Q: What does BEEF-vdW on rescaled rev-vdW-DF2 geometries give for one Pd atom in Cu(111) (substitutional site, top surface layer) (remark: the same calculation in rev-vdW-DF2 missed its lab check on pure metals)?
A: The substitution energy of Pd for Cu relative to bulk Pd and bulk Cu is -0.51 eV and the energy of segregation from the corresponding site 4.1 Å deep to this site (negative if favorable) is -0.08 eV.

Task: estimate the r2SCAN ΔSCF on r2SCAN+rVV10 geometries result for an N atom (bonded to 2 H and N, and to Si of the surface) of intact adsorbed N2H4 on SiO₂(101) (α-cristobalite, 4.9 F nm⁻²) (coverage 0.61 × 10¹⁴ cm⁻²) (remark: its lab check passed, but had no case like this).
Answer: N 1s core ionization energy (relative to the vacuum level of the surface with no adsorbate, calibrated using one experimental peak) 408.01 eV

Task: estimate the HSE06 ΔSCF on r2SCAN+rVV10 geometries result for a C atom (in C2H5; bonded to 2 H and C, and to Ge of the surface) of the adsorbed product of the step Ge-H* + ZnEt2 → Ge-Et* + ZnHEt on Ge(100)-(2×1), with one H on each dimer atom (coverage 0.78 per nm²) (remark: the product may have lower forms).
Answer: C 1s core ionization energy (relative to the vacuum level of the surface with no adsorbate, calibrated using one experimental peak) 288.74 eV

Task: estimate the DFT-r2SCAN result for niobium mononitride (NbN) in No. 225 (under uniaxial tension along [211], all other stress components relaxed) (remark: in r2SCAN the structure is unstable, or nearly so, even before it's strained).
Answer: lateral strain in the [01-1] direction at 27.5% elongation -4.6 %

Q: What does RPBE//r2SCAN+rVV10 give for the etch step (*F)(*O)2(*OH)GaF2 → the surface without it + GaF3(g) (GaF3 leaving; once the site has reacted with 3 HF) on bare β-Ga2O3(010) (1.37 nm² cell) (remark: not checked against measurements; other bonds change too; the surface is metastable, as it has a lower form)?
A: The reaction energy to separated products is 1.74 eV and the energy required to desorb the volatile reaction product is 1.67 eV.

Task: estimate the DFT-HSE06 result for the magnesium–sulfur complex (MgHf–SO) in baddeleyite-type hafnium dioxide (charge -1, spin 1/2, on the O site with 3 Hf at a mean 2.08 Å, about C1 symmetry, nucleus: O with 4 Hf at 2.14 to 2.23 Å, 2.9 Å from the atom with the most spin) (remark: this charge is never the stable one).
Answer: smallest-magnitude principal value of the ¹⁷O hyperfine tensor -5.24 MHz, ¹⁷O A-tensor eigenvalue of intermediate magnitude -5.27 MHz, ¹⁷O HFC principal value Aii (greatest in magnitude) -19.3 MHz and core-polarization contribution to the ¹⁷O isotropic hyperfine coupling constant 3.73 MHz

Q: What does ωB97M-V/SMD//B3LYP-D4 give for the aqueous cleavage of the Ge-Ge bond of GeH2(GeH3)-GeH3 (a cluster model of germanium) by HF (2 further explicit waters, etchant at 1 mol/L, direct path with no adduct) (remark: this method missed its lab check)?
A: The electronic energy of the reactant complex relative to the isolated reactants is -20.5 kJ/mol, the electronic energy of the transition state relative to the separated reactants (Ge-F forms, Ge-Ge breaks and 3 H transfers) is 124.7 kJ/mol and the Eel(product complex) − Eel(separated reactants) is -13.9 kJ/mol.

Q: What does LAK on r2SCAN geometries give for an O vacancy (charge +1; the missing O was bonded to 2 Ga and 1 Zn; nearest metals Ga at 1.7 Å, Ga at 2.5 Å, Zn at 2.6 Å, Ga at 2.9 Å and Ga at 3.5 Å) in amorphous In-Ga-Zn-O (In:Ga:Zn = 1:4:1) (remark: not checked against measurements; a learned potential made the glass; it may ionize in a larger cell; this form is never the stable one in HSE06)?
A: The root-mean-square width of the entire electron spin resonance spectrum arising from indium, gallium and hydrogen hyperfine interactions is 140.3 mT, the square root of the second central moment of the full EPR spectrum due to In, Ga and H hyperfine interactions without the nucleus contributing most is 16.5 mT and the normalized participation ratio of the spin density (~170-atom cell) is 0.027.

Q: What does DFT-HSE06 give for the beryllium–phosphorus complex (BeSi–PSi) in 4H-silicon carbide (4H polytype, charge 0, spin 1/2, on the hexagonal site of Si and the quasi-cubic site of Si, about C1 symmetry, nucleus: Be with 3 C at 1.81 to 1.87 Å, part of the defect, 2.28 Å from the atom with the most spin)?
A: The A_iso(⁹Be) is 3.05 MHz, the axial hyperfine constant (A∥ − a_iso)/2 of the ⁹Be nucleus is -1.51 MHz, the ⁹Be nuclear quadrupolar coupling constant CQ is 1.65 MHz, the asymmetry of the EFG tensor is 0.21, the spin density integrated over the atom's Voronoi cell is 0.058 electrons and the Ns↑ − Ns↓ in the atom's PAW sphere is -0.002 electrons.

Task: estimate the TASK result for interstitial O near the interface of orthorhombic Hf0.5Zr0.5O2(100) on amorphous SiO2 (0.4 Å into the orthorhombic Hf0.5Zr0.5O2 from interface 2, bonded to 1 Hf + 1 Si + 1 Zr at charge +2, bonded to 1 Hf + 1 Si + 1 Zr at charge -2) (remark: one site in one model; shallow levels aren't counted; its rebonding leaves an atom further out short of a bond; the defect moves or rebonds away from this site; its depth differs with its charge).
Answer: lowest-energy charge state with the Fermi level at the valence-band maximum of orthorhombic Hf₀.₅Zr₀.₅O₂ 2 e and most stable charge state for EF at the conduction band minimum of orthorhombic Hf₀.₅Zr₀.₅O₂ -2 e

Q: What does DFT-r2SCAN give for a Ga atom (with a share of the trapped electrons; neighbours O at 1.86, 1.91 and 1.93 Å; nearest metal Zn at 2.43 Å; 1.45 Å from the defect) at an O vacancy (charge 0; the missing O was bonded to 1 Ga and 2 Zn; nearest metals Ga at 1.4 Å, Zn at 1.5 Å, Zn at 1.8 Å, Ga at 3.3 Å and Ga at 3.4 Å) in amorphous Ga-Zn oxide (Ga:Zn = 1:1) (remark: a learned potential made the glass)?
A: The increase in s-electron count within the atomic sphere relative to the same atom without the defect is 0.09.

Task: estimate the DFT-r2SCAN result for interstitial H near the interface of nitrided SiO2 on Si0.75Ge0.25(110) strained to Si (depth of 0.5 Å in amorphous SiO₂ from interface 1, 1 N neighbor(s) in charge state +1, 1 Si neighbor(s) in charge state -1) (remark: one site in one model; shallow levels aren't counted).
Answer: charge state stable throughout the band gap of Si₀.₇₅Ge₀.₂₅ 1 e

Task: estimate the optB88-vdW//rev-vdW-DF2 result for the AlH(CH₃)₂Cl* → AlH(CH₃)₂* + Cl* step on a θ-CuAl₂(101) slab with mixed Al/Cu termination (remark: this method puts whole depositions too far uphill; a bond is so stretched that an adsorbate may be little more than its pieces).
Answer: ΔE of reaction with adsorbates at infinite separation 0.02 eV

Task: estimate the rev-vdW-DF2 result for 4-atom Re nucleus on a substrate-free MoS₂ monolayer with one S vacancy for every 16 top S sites (lowest-energy structure found, unreacted with the surface) (remark: the same calculation in r2SCAN+rVV10 missed its lab check; rests on an intact structure that is metastable against reacting with the surface).
Answer: ΔE per atom relative to bulk metal 2.59 eV and energy released per atom on forming the adsorbed cluster from free gas-phase atoms (positive if exothermic) 5.49 eV

Q: What does DFT-HSE06 give for the gallium–magnesium complex (GaAl–MgAl) in alpha-aluminium oxide in No. 167 (charge +1, spin 1, about C1 symmetry, nucleus: Mg with 6 O at 1.94 to 2.34 Å, part of the defect, 2.34 Å from the atom with the most spin) (remark: the isotropic part lacks core polarization)?
A: The isotropic hyperfine constant a(²⁵Mg) is 1.15 MHz and the axial component b of the ²⁵Mg hyperfine tensor (A∥ = A_iso + 2b) is -0.29 MHz.

Q: What does HSE06 ΔSCF give for a Si atom (bonded to 1 H at 1.47 Å, 2 Si at 2.31 to 2.33 Å and 1 Ge at 2.39 Å; bonded to the added H; 1.5 Å into the Si0.75Ge0.25 from the Si0.75Ge0.25/SiO2 interface at the channel's upper face) at a Si vacancy with added 4 H (charge 0; 3.0 Å into the Si0.75Ge0.25 from the Si0.75Ge0.25/SiO2 interface at the channel's upper face) in a stack of HfO2/SiO2 on Si0.75Ge0.25(001) strained to Si (remark: atoms' shifts narrowly missed their lab check; one small model of the interface; the alloy is an ordered stand-in; the frozen core made Si's shifts 12% too large in test molecules)?
A: The Si 2p core-level shift (CLS) referenced to the same atom in the defect-free cell is -0.03 eV.

Q: What does HSE06 on r2SCAN geometries give for O on P's site at the P core of the 30° Shockley partial in InP in F-43m (Burgers vector 1/6⟨112⟩, line along ⟨110⟩, glide plane (111), core structure: glide set, with its core atoms paired along the line, one defect per 16.7 Å of line) (remark: the same calculation in r2SCAN missed its lab check in Si; includes the potential of a charged line, which depends on the cell)?
A: The Eb to the dislocation (Eb > 0 attractive), EF at midgap, q_core = -1, q_bulk = +1 is 0.90 eV and the binding energy to the dislocation in charge state +1 (positive = attractive) is 0.51 eV.

Task: estimate the HSE06 ΔSCF on r2SCAN+rVV10 geometries result for a surface Ga atom (bonded to 3 N, and to O of the adsorbate; 1.6 Å below the adsorbate-free surface's top heavy atom) beside reacted MoO2Cl2 (turned into Cl2FMoO2 (with F from the slab, on F and Ga)) on GaN(10-10), with one F on each top Ga and one H on each top N (coverage 1.01 per nm²) (remark: its lab check passed, but had no case like this; other products may be lower).
Answer: Ga 2p3/2 CLS relative to the substrate component 0.18 eV

Task: estimate the rev-vdW-DF2 result for SiH₃N(CH₃)₂* dissociation to N(CH₃)₂* and SiH₃* on the mixed Ni/Si termination of NiSi(010) (b < a < c setting) (remark: not checked against measurements; a pose with a barely broken bond is lower).
Answer: ΔE of reaction with adsorbates at infinite separation -0.11 eV

Q: What does optB86b-vdW on r2SCAN geometries give for silicon-site gold (AuSi) in nickel disilicide (NiSi₂) in No. 225 (remark: not checked against measurements)?
A: The Au impurity formation energy, referenced to bulk Au and bulk Si is 0.10 eV.

Task: estimate the optB88-vdW//rev-vdW-DF2 result for CH₃O adsorbed on F-precovered Rh(111) with 9.9 F atoms per nm² (A = 1.01 nm²) (remark: the same calculation in rev-vdW-DF2 missed its lab check on clean surfaces).
Answer: E_form (ref. CH₄(g), H₂O(g), H₂(g)) 0.54 eV and shift in adsorption energy vs. the clean surface (positive if weaker) -0.22 eV

Task: estimate the r2SCAN ΔSCF on HSE06 geometries result for an O atom (bonded to 2 Si at 1.68 to 1.78 Å and 1 Hf at 2.50 Å; 1.8 Å from the defect's centre; 0.3 Å into the amorphous HfSiO4 from the interface) at a Si dangling bond (backed by two Si and one O) (charge -1; 0.3 Å into the Si from the interface) in a stack of HfSiO₄-covered Si(001) (remark: atoms' shifts narrowly missed their lab check; one small model of the interface).
Answer: O 1s core-level shift (CLS) referenced to the same atom in the defect-free cell -0.60 eV

Q: What does r2SCAN on r2SCAN+rVV10 geometries give for S-site-doped 2H-WS₂ (P63/mmc) with an atomic ratio Si/(S + Si) of 2.08% (7.7×10²⁰ cm⁻³) (neutral dopants periodically arranged in the layered bulk, cell fixed to the undoped r2SCAN+rVV10 one, spin-orbit interaction omitted) (remark: not checked against measurements; the valence band edge is ill-defined)?
A: The calculated VBM-referenced mean energy of the in-gap impurity band (IB) is 0.14 eV, the calculated lower edge of the in-gap impurity band relative to the VBM is 0.05 eV, the calculated upper edge of the in-gap impurity band relative to the VBM is 0.34 eV, the electron filling of the in-gap dopant band is 0.0 %, the degree of localisation on Si of the impurity band in the gap is 22 % and the weight on the first coordination shell of Si of the impurity band (IB) within the bandgap is 22 %.

Task: estimate the rev-vdW-DF2 on r2SCAN+rVV10 geometries result for the reaction Zn-O + H2 → Zn-H + H-O of one molecule with one Zn-O bond in ZnSnO₃ glass (single representative site, bond length 2.07 Å, nearest neighbors 4 O for the attacked Zn and 3 Zn and 1 Sn for the leaving O, whose other bonds lie at 80°, 109° and 125° to the breaking bond) (remark: barely checked against measurements; a learned potential made the glass; other bonds change too; probably about 0.2 eV too low, to judge by coupled cluster on molecules; the search is unsure in glasses with a metal; reducing the cations instead may be far more favourable; the energy may include a settling of the glass; a higher saddle may lie on the way).
Answer: E(TS) − E(free molecule) − E(empty glass) 1.92 eV

Task: estimate the rev-vdW-DF2 result for Si₃H₈* dissociation into SiH₃SiHSiH₃* and H* on Si-terminated NbSi₂(10-12) with 6.5 preadsorbed Br atoms per nm² (A = 1.53 nm²) (remark: this method missed its lab check on clean surfaces' barriers; the surface itself rearranges; the layer rearranges into a higher form than its reference, and a lower one may exist; an adsorbed state may be short-lived; the barrier may be far too high, as the top wasn't joined to the reactant; getting through the layer probably has a higher barrier; no saddle, as the path falls straight to the products).
Answer: highest energy on the proposed pathway, referenced to products adsorbed on separate slabs 0.81 eV

Task: estimate the DD-r2SCAN + one-dimensional multiphonon theory with HSE06 coupling result for the silicon self-interstitial (Siᵢ) in silicon (Si) (total magnetization (μB): 0 for q = 0, 1 for q = -1) (remark: from an extrapolated curve; such values missed their lab check badly, and real capture can be far faster).
Answer: direct multiphonon electron capture cross-section at 300 K, charge state 0 2.9e-14 cm²

Task: estimate the LAK on r2SCAN geometries result for GaSb (F-43m) with Be replacing 3.12% of the Ga atoms (5.5×10²⁰ cm⁻³) (regular array of uncharged dopant atoms, r2SCAN+rVV10-optimized cell of the undoped host, spin-orbit effects omitted) (remark: the same calculation in HSE06 missed its lab check).
Answer: doping-induced increase in optical bandgap 0.494 eV, m*_opt (holes) 0.329 m0 and Drude plasma frequency 1.52 eV

Task: estimate the B2GP-PLYP-D3(BJ)//ωB97X-D3(BJ) result for the gas-phase dissociative ionization e⁻ + MgCp(OSiMe3) → MgCp + OSiMe3⁺ (rearranged) + 2 e⁻ (remark: not checked against measurements).
Answer: thermodynamic threshold energy at 0 K 10.98 eV

Task: estimate the rev-vdW-DF2 result for NH on the Al/Ni-terminated (110) surface of NiAl at an initial Al(CH₃) coverage of 5.3 nm⁻² (A = 0.94 nm²) (remark: an adsorbed state may be short-lived).
Answer: net QTAIM charge on the adsorbate -1.31 e, ΔWF on adsorption -0.13 eV and highest-frequency harmonic mode of the adsorbate 3333 cm^-1

Task: estimate the ωB97M-V/SMD//B3LYP-D4 result for the reaction SiF₃-H + HF₂⁻ in water with NH₄⁺, breaking the Si-H bond (microsolvated by 3 additional H2O, c(preassociated etchant) = 1 mol/L, associative path) (remark: this method missed its lab check).
Answer: ΔG for forming the fourth intermediate, an adduct, from the isolated reactants at 25 °C -12.6 kJ/mol, Gibbs energy of the fifth transition state relative to the separated reactants (Si-H breaks and H transfer, 25 °C) 3.4 kJ/mol and ΔG of the product complex vs. separated reactants (25 °C) -127.1 kJ/mol

Q: What does rev-vdW-DF2 give for the reaction SiH2N(CH3)2* → SiHN(CH3)2* + H* on Mo/Si-terminated tetragonal MoSi2(110)?
A: The length of the breaking Si-H bond in the transition state is 2.43 Å, the magnitude of the TS imaginary frequency with the slab atoms held fixed is 274 cm^-1, the net Bader charge of the adsorbate at the transition state is -0.24 e and the ΔE_ZPE‡ for the forward reaction is -0.12 eV.

Q: What does DFT-r2SCAN give for an In atom (bonded to 6 O; 3.49 Å from the defect) at an O vacancy with one H 2.0 Å away (charge -1; as H on metal; the missing O was bonded to 3 In and 1 Zn; the metals nearest to the vacant site are Zn at 1.5 Å, In at 2.0 Å, In at 2.3 Å, In at 2.8 Å and In at 3.0 Å) in amorphous In-Zn oxide (In:Zn = 1:1) (remark: such values missed their lab check, which had only other elements; a learned potential made the glass; it may ionize in a larger cell; metals trap two of the electrons, and in HSE06 such forms are almost never as stable as charge +1)?
A: The C_Q (e²qQ/h) of ¹¹⁵In is 136 MHz and the asymmetry ηQ of the quadrupole coupling tensor is 0.60.